First-principles data

A neutral Mn<sub>Ni</sub> center (site 2 of 5) in Ni<sub>14</sub>MnV in #123 (32-atom host supercell) was studied in GGA-PBEsol, where its near-Fermi-level density of states (DOS, window half-width ≈ 0.4 eV) equals 1.380 states/eV per atom, its DOS spin polarization near E<sub>F</sub> equals -14.96 %, its M<sub>tot</sub> per cell equals 16.98 μB and its largest local spin magnetic moment μ<sub>spin</sub> equals 3.208 μB.

Within HSE, a neutral V<sub>Ti</sub> center (next to 2 In and 10 Ti) in InTi<sub>5</sub> in #189 (36-atom host supercell) is found to have a near-Fermi-level density of states (DOS, window half-width ≈ 0.4 eV) of 0.571 states/eV per atom.

A Hg<sub>Al</sub> center in AlTa<sub>3</sub>C<sub>2</sub> in #194 (25% Hg doping) was studied in HSE, where its near-Fermi-level density of states (DOS, window half-width ≈ 0.4 eV) equals 0.235 states/eV per atom.

Within r²SCAN+D3(BJ)-ATM, Y<sub>5</sub>Ge<sub>3</sub> in #193 is found to have a near-Fermi-level density of states (DOS, window half-width ≈ 0.4 eV) of 0.520 states/eV per atom.

A Ni<sub>Ru</sub> center in L12 Ru<sub>3</sub>Nb in #221 (1 out of 24) was studied in GGA-PBEsol, where its near-Fermi-level density of states (DOS, window half-width ≈ 0.4 eV) equals 1.054 states/eV per atom.

Within HSE, a neutral Fe<sub>Sc</sub> center in SnFe<sub>2</sub>ScO<sub>6</sub> in #146 (40-atom host supercell) is found to have a near-Fermi-level density of states (DOS, window half-width ≈ 0.4 eV) of 0.121 states/eV per atom, a DOS spin polarization near E<sub>F</sub> of 62.02 %, a M<sub>tot</sub> per cell of 3 μB and a largest local spin magnetic moment μ<sub>spin</sub> of 4.123 μB.

An Al<sub>Ga</sub> center (site 2 of 3) in Ga<sub>8</sub>NiLa<sub>2</sub> in #65 (1 out of 24) was studied in GGA-PBEsol, where its near-Fermi-level density of states (DOS, window half-width ≈ 0.4 eV) equals 0.422 states/eV per atom.

Within r²SCAN+SOC, Ge substituting for Ga in Ba2GaSn6 in Fm-3m (1 in 4) is found to have a near-Fermi-level density of states (DOS, window half-width ≈ 0.4 eV) of 0.466 states/eV per atom.

Within LDA, Au<sub>2</sub>Ti in #139 is found to have a near-Fermi-level density of states (DOS, window half-width ≈ 0.4 eV) of 0.799 states/eV per atom and a largest local spin magnetic moment μ<sub>spin</sub> of 0.004 μB.

Within r²SCAN, a neutral Pd vacancy in PdAl3 in Pnma (32-atom cell) is found to have a near-Fermi-level density of states (DOS, window half-width ≈ 0.4 eV) of 0.285 states/eV per atom.

Within GGA-PBEsol, a neutral V<sub>Co</sub> center in Co<sub>2</sub>NiTe<sub>4</sub> in #141 (28-atom host supercell) is found to have a near-Fermi-level density of states (DOS, window half-width ≈ 0.4 eV) of 0.525 states/eV per atom.

Within rSCAN, a Pd<sub>Al</sub> center (site 1 of 2) in D022 Al<sub>3</sub>V (1 out of 27) is found to have a near-Fermi-level density of states (DOS, window half-width ≈ 0.4 eV) of 0.436 states/eV per atom.